SiC3 (#5); r2SCAN; calculated band gap: 2.3 eV